{"formula": "LiGeTe2", "sg": "P2/m, #10", "case": "(001) slab", "xc": "r²SCAN+rVV10", "E_vac − EF [eV]": 4.26}
{"formula": "Os3Ba4O12", "sg": "R-3m, #166", "case": "(0001) slab", "xc": "r2SCAN", "E_surf [J/m²]": 0.48}
{"formula": "InZn4P5", "sg": "Pca21, #29", "xc": "r²SCAN+rVV10", "total magnetic moment per atom [μ_B/atom]": 0.00}
{"formula": "Cr4Si3", "sg": "I222, #23", "xc": "r2SCAN", "largest atom-resolved magnetic moment [μ_B]": 2.90, "magnetic polarization J [T]": 0.12, "absolute value of the spin polarization at EF [%]": 35, "ferromagnetic stabilization energy relative to the lowest competing magnetic order [meV per magnetic atom]": -119}
{"formula": "Al3Fe3Ba3Li5NaAs8P", "sg": "Pmmn, #59", "xc": "r2SCAN", "calculated bandgap energy [eV]": 0.00}
{"formula": "Sn2MoNb", "sg": "P-3m1, #164", "xc": "r2SCAN", "formation energy per atom [eV atom⁻¹]": -0.02}
{"formula": "MoNb2O6", "sg": "P2/c, #13", "xc": "r²SCAN+U", "ρ_calc [g/cm^3]": 5.84, "formation energy ΔEcp relative to the most competing phases [meV/atom]": 72}
{"formula": "NbPd3Te3", "sg": "C2/m", "xc": "r²SCAN+rVV10", "total magnetic moment per atom [μ_B/atom]": 0.00}
{"formula": "BiMn", "sg": "P4/nmm, #129", "xc": "r²SCAN+rVV10", "ρ_calc [g/cm^3]": 7.69, "formation energy ΔEcp relative to the most competing phases [meV/atom]": 276, "atomization energy per atom [eV atom⁻¹]": 2.77, "total density of states (TDOS) at EF [per eV per atom]": 0.32, "lab value": "BiMn (low-temperature phase (LTP), P63/mmc): density = 9.013 g/cm³ (calculated from unit cell)"}
{"formula": "Au2Pd", "sg": "Immm, #71", "xc": "r2SCAN", "modulus of elasticity in shear [GPa]": 35, "Young's modulus [GPa]": 99}
{"formula": "LaV3SiBi", "sg": "R-3m, #166", "xc": "r2SCAN", "remark": "the magnetic order is undecided", "largest atom-resolved magnetic moment [μ_B]": 2.29, "magnetic polarization J [T]": 0.09, "absolute value of the spin polarization at EF [%]": 46}
{"formula": "PbGeO4", "sg": "P2/c, #13", "xc": "r2SCAN", "formation energy per atom [eV atom⁻¹]": -1.36}